We ran PBE on Ba2MnMoO6 (space group I4/mmm) (remark: not the ground state) and found that its lattice constant a is 5.795 Å, its lattice constant c is 8.225 Å, its density is 6.271 g/cm³ and its mean distance to the nearest neighbour is 2.159 Å.

When LiS<sub>2</sub>O<sub>2</sub>Cl (space group Imm2) is calculated with PBE+D3(BJ), the lattice constant a is 5.225 Å, the lattice constant b is 8.502 Å, the lattice constant c is 5.591 Å, the density is 1.852 g/cm³ and the mean distance to the nearest neighbour is 1.754 Å.

Experimentally, ZrO2 (cubic, Fm-3m) at ambient pressure has a density of 5.89 g/cm³ (single crystal). Experimentally, ZrO2 (fluorite, Fm-3m) at ambient pressure has a = 5.1 Å. We ran PBE on cubic ZrO2 (space group Fm-3m) (at 2.5 GPa) and found that its lattice constant a is 5.101 Å, its density is 6.168 g/cm³, its mean distance to the nearest neighbour is 2.209 Å, its shortest distance from O to its first shell of neighbours is 2.209 Å, its longest distance from O to its first shell of neighbours is 2.209 Å and its change in volume is -1.031 %.

Experiment gives unstrained ZnS (8H, P63mc) a = 3.82, c = 24.96 Å. Experiment gives unstrained ZnS (phase not stated) a density of 4.1 g/cm³. When 8H-ZnS (ε<sub>biax</sub> = -4.5% in the (0001) plane) is calculated with PBEsol, the lattice constant a is 3.617 Å, the lattice constant c is 25.53 Å, the density is 4.474 g/cm³, the mean distance to the nearest neighbour is 2.273 Å, the shortest distance from S to its first shell of neighbours is 2.272 Å and the longest distance from S to its first shell of neighbours is 2.297 Å.